Simulation summary

## LaCu2InO4 (space group C2/m)
GGA-PBE results
min. internuclear distance: 1.821 angstrom

## Sc3In2N5 (space group C2/m)
GGA-PBEsol results
min. internuclear distance: 2.205 angstrom

## monoclinic HfO2 (space group P21/c)
GGA-PBEsol results
min. internuclear distance: 2.029 angstrom

## Ga2AsN (space group Cm)
GGA-PBEsol results
min. internuclear distance: 1.932 angstrom

## Fe2Ni3 (space group C2/m)
GGA-PBEsol results
min. internuclear distance: 2.445 angstrom

## Ti2PtNiSi2 (space group P21/m)
GGA-PBEsol results
min. internuclear distance: 2.275 angstrom

## YSc4N5 (space group C2/m)
GGA-PBE results
min. internuclear distance: 2.201 angstrom

## Ti6C5N (space group C2/m)
LDA results
min. internuclear distance: 2.117 angstrom